Calculated properties

formula; symmetry; case; method; remark; result
β-Si3N4(0001) with NH2 and NH coverages of 6.0 and 6.0 nm⁻²; -; gain peak (mostly the N-H stretch of hydrogen-bonded NH bonded to two Si) in the infrared difference spectrum (after less before, reacting groups only, field normal to the surface, 20 cm-1 line width) of the step N-HfCl(NH2)2* + NH3 → N-Hf(NH2)3* + HCl (earlier: HfCl4 binds at N-H and loses Cl as HCl, then NH3 replaces the grafted group's Cl with NH2, releasing HCl (twice)), 1.5 nm² cell; r2SCAN+rVV10; "such values missed their lab check in r2SCAN+rVV10; the product may have lower forms"; harmonic wavenumber 3408 cm-1
H-covered In0.5Ga0.5P(001)-2×2; -; "band of the rock of CH3 bonded to Zn (2 modes per cell) at the reacting site after the step Zn(CH3)2(g) + H* → ZnCH3* + CH4(g) (at a surface P atom; with one H on each dimer), 1.3 nm² cell"; r2SCAN+rVV10; the product may have lower forms; "harmonic wavenumber (intensity-weighted mean) 688 cm-1; harmonic wavenumber with D in place of H 524 cm-1"
anatase titania; -; Mn atom occupying a Ti lattice site, charge -1, spin 2, about D2d symmetry, nucleus: Ti with 6 O at 1.92 to 2.02 Å, 3.02 Å from the atom with the most spin, mean of 4 alike; HSE; hardly checked against measurements for such a metal; "principal ⁴⁷Ti hyperfine value (smallest in size) -0.48 MHz; principal ⁴⁷Ti hyperfine value (middle in size) -0.58 MHz; principal ⁴⁷Ti hyperfine value (largest in size) -1.13 MHz; core-polarization part of the isotropic ⁴⁷Ti hyperfine coupling 0.13 MHz"
alpha-TeO2; P41212; vanadium (V, which isn't a vacancy) on Te's site; r2SCAN with HSE06 band edges; "less sure for a partly filled d or f shell; a charge may not be stable; the host's gap may be too narrow; this method missed its lab check"; "transition level above valence band (-1/-2) 3.12 eV; transition level below conduction band (-1/-2) 1.04 eV; transition level above valence band (-2/-3) 3.19 eV; transition level below conduction band (-2/-3) 0.98 eV"
Ir atom dissolved interstitially in amorphous WO3; -; charge +3, Fermi level at mid-gap, mean over cells' lowest sites; PBEsol on r2SCAN geometries; "not checked against measurements; a learned potential made the glass; the glass settled further in some cells"; "solution energy (against bulk Ir) -0.35 eV; solution energy (against a free Ir atom) -8.72 eV"
reactant complex of the gas-phase reaction Hf(MeCp)2(CH3)2 + SiF(OH)(OSiH3)2 → Hf(OSiF(OSiH3)2)(MeCp)(CH3)2 + MeCpH; -; "singlet; second reactant: a molecular model of a silanol beside a fluoride; surface modeled: silica; MeCpH: 1-methylcyclopentadiene"; ωB97M-V//ωB97X-D3(BJ); not checked against measurements; enthalpy at 298 K relative to the separated reactants -34.3 kJ/mol
otherwise clean GaN(10-10); -; "band of the bend of GaH bonded to three N (mixed with the antisymmetric Ga-N stretch of NH bonded to three Ga; skeletal bend at NH bonded to three Ga; one mode per cell) at the reacting site before the step H* + H* → H2(g) (at two bonded surface atoms (Ga-H and N-H)), 1.3 nm² cell"; r2SCAN+rVV10; -; share of the named motion in the band 42 %
rhombohedral yttrium oxyfluoride; -; Pd interstitial; HSE; "a lower state may be missing; less sure for a partly filled d or f shell; a charge may not be stable; the host's gap may be too narrow; this method missed its lab check"; "transition level above valence band (+3/+2) 1.26 eV; transition level below conduction band (+3/+2) 5.38 eV"
on Rh(100), the step Rh(cyclo-CCHCHCHCH)(CO)2(a) → Rh(CO)2(a) + cyclo-CCHCHCHCH(a); -; -; rev-vdW-DF2; "this method missed its lab check; an adsorbate's ring lies on the surface, and has nearly left its metal"; activation barrier from the adsorbed reactant 0.66 eV
single Pt atom adsorbed on Al(111) at a biaxial strain of −1.5%; -; -; r2SCAN+rVV10; -; "distance to the nearest Al atom (at its lowest site) 2.36 Å; height above the clean surface's outermost atom (at its lowest site) 1.65 Å; magnitude of its Hirshfeld spin moment (at its lowest site) 0.00 μB; energy in the hcp hollow less that in the fcc hollow 0.080 eV"
CH2CH2OH on Mo(110) in the presence of preadsorbed Cp (2.3 × 10¹⁴ cm⁻²); -; 1.75 nm² cell; RPBE//rev-vdW-DF2; the same calculation in rev-vdW-DF2 missed its lab check on clean surfaces; formation energy (against CH4(g), H2O(g) and H2(g)) 2.87 eV
HfZrO4 (HZO); Pc; missing O atom neighboring a H interstitial, on the O site with 1 Hf + 2 Zr neighbours at a mean 2.11 Å, net spin 1 μB at charge -2 and 0 μB at charge -3; HISS; "a lower electronic state was found; such values missed their lab check"; "relaxation energy (charge -2, from the geometry of charge -3) 1.10 eV; Huang Rhys factor (charge -2, from the geometry of charge -3) 40; effective phonon energy (charge -2, along the -2/-3 configuration coordinate) 22 meV; relaxation energy (charge -3, from the geometry of charge -2) 0.86 eV; Huang Rhys factor (charge -3, from the geometry of charge -2) 31; effective phonon energy (charge -3, along the -2/-3 configuration coordinate) 21 meV"
α-cristobalite SiO2(101) with a single-silanol density of 4.9 nm⁻²; -; band of the O-H stretch of hydrogen-bonded OH bonded to Hf and Si (one mode per cell) at the reacting site before the step O-HfI3* + NH3 → O-HfI2(NH2)* + HI (earlier: HfI4 binds at O-H and loses I as HI), 1.6 nm² cell; r2SCAN+rVV10; such values missed their lab check in r2SCAN+rVV10; "harmonic wavenumber 3491 cm-1; harmonic wavenumber with D in place of H 2543 cm-1"
W(110) (clean surface); -; "surface W atom (bonded to H and 10 W; level with the adsorbate-free surface's top heavy atom) beside intact adsorbed ZrCp(NMe2)3, coverage 0.88 per nm²"; RPBE ΔSCF on r2SCAN+rVV10 geometries; "its lab check passed, but had no case like this; partly dissociated, with a bond stretched by over 18%"; "core-level W 4f7/2 binding energy (from the Fermi level, calibrated to one measured line) 31.15 eV; core-level W 4f7/2 binding-energy shift (relative to the substrate's own line) -0.24 eV"
GeO2 on Ge(001); -; "Ge atom (bonded to 1 H at 1.51 Å and 3 O at 1.73 to 1.77 Å; 3.7 Å into the amorphous GeO2 from the interface) in a stack"; r2SCAN ΔSCF on HSE06 geometries; "atoms' shifts narrowly missed their lab check; one small model of the interface; includes this model's interface dipole"; core-level Ge 2p binding-energy shift (relative to the mean line inside the Ge) 1.93 eV
amorphous In-Zn oxide (In:Zn = 1:2); -; "In atom (bonded to 7 O; to 6 O without the defect; 2.68 Å from the defect) at interstitial H (charge -1; as a hydroxyl; nearest metals Zn at 2.2 Å, Zn at 2.4 Å, Zn at 2.5 Å, In at 2.7 Å and In at 2.7 Å)"; HSE06 on r2SCAN geometries; "such values missed their lab check, which had only other elements; a learned potential made the glass; metals trap two of the electrons, and in HSE06 such forms are almost never as stable as charge +1; includes a lasting rearrangement of the glass"; quadrupole coupling C_Q of ¹¹⁵In -151 MHz
solid GaF3; R-3c; etch reaction GaF3(s) + 3 iPrOH(g) → Ga(OiPr)3(g) + 3 HF(g); ωB97M-V//r2SCAN+rVV10; only r2SCAN+rVV10 has a lab check's verdict; overall reaction energy per atom removed 3.40 eV
monoclinic hafnia; -; Mg atom occupying a Hf lattice site neighboring a Sc atom occupying a Hf lattice site, in its lowest form at each charge; DD-r2SCAN; "the pair may not be bound; its two charges lie on unlike sites or axes; not checked against measurements"; "transition level above valence band (-1/-3) 2.02 eV; pressure coefficient of the transition level's height above the valence band (-1/-3) 14 meV/GPa; pressure coefficient of the transition level's depth below the conduction band (-1/-3) -6 meV/GPa"
Cl-doped ZnTe (F-43m, 6.25% of Te sites substituted, 1.1×10²¹ cm⁻³); -; periodic array of neutral dopants, at the undoped r2SCAN+rVV10 lattice; r²SCAN; the same calculation in HSE06 missed its lab check; change from spin-orbit coupling in the optical effective mass (undoped host with as many electrons in rigid bands) 1 %
Pt atom dissolved interstitially in amorphous Si3N4; -; charge 0, mean over cells' lowest sites; PBEsol on r2SCAN geometries; "not checked against measurements; a learned potential made the glass; the guest binds to a flaw of the glass in some cells; the glass settled further in some cells"; "solution energy (against bulk Pt) 1.30 eV; solution energy (against a free Pt atom) -5.11 eV"
interstitial H near the interface of Al2O3 on cation-terminated In0.5Ga0.5As(001); -; 7.3 Å into the In0.5Ga0.5As from interface 1, the upper cation-terminated (001) face of In0.5Ga0.5As against Al2O3, bonded to 1 As at charge +1, bonded to 1 Ga at charge -1; HSE; "one site in one model; shallow levels aren't counted"; stable charge across the gap of In0.5Ga0.5As 1 e
O vacancy near the interface of orthorhombic HfO2(100) on amorphous SiO2; -; 3.0 Å into the orthorhombic HfO2 from interface 1, at a site bonded to 4 Hf, Fermi level at the VBM of orthorhombic HfO2, against O2 molecules; r²SCAN; "one site in one model; not checked against measurements"; "formation energy (charge +2) -0.01 eV; formation energy (charge +1) 3.26 eV; formation energy (charge 0) 6.67 eV; formation energy (charge -1) 11.24 eV; formation energy (charge -2) 15.71 eV"
O_i defect in amorphous In-Zn oxide, cation ratio In:Zn = 1:3; -; charge -2, as an oxide ion, with O bonded to Zn at 1.96 Å, Zn at 2.00 Å, Zn at 2.01 Å, Zn at 2.02 Å; r²SCAN; a learned potential made the glass; "highest harmonic wavenumber of the defect's atoms, with the host held 486 cm-1; Bader charge of that O -1.28 e"
solid C12H27S3Sb (SMILES CC(C)(C)[S][Sb]([S]C(C)(C)C)[S]C(C)(C)C); -; molecular crystal, space group P63, 2 formula units per primitive cell, an ordered model of a disordered crystal; r2SCAN+rVV10//rev-vdW-DF2; the same calculation in rev-vdW-DF2 missed its lab check on differences between like compounds; sublimation enthalpy at 298 K 121.2 kJ/mol